amorphous In-Ga-Zn-O (In:Ga:Zn = 2:1:1), In atom (bonded to 6 O at 2.14 to 2.40 Å), quenched sample no. 1, free of defects | r2SCAN with semicore states (remark: such values missed their lab check, which had only other elements; a learned potential made the glass) | ¹¹⁵In NMR quadrupolar coupling parameter C_Q: -210 MHz
single Ti-for-Al substitution in the terminating Al plane of Al3Ta(110) | BEEF-vdW on rescaled rev-vdW-DF2 geometries (remark: the same calculation in rev-vdW-DF2 missed its lab check on pure metals) | E_f(Ti_Al) with respect to solid Ti and Al: 1.07 eV | segregation energy ΔE_seg referenced to a like site 5.3 Å beneath the surface (negative values favour this site): 0.45 eV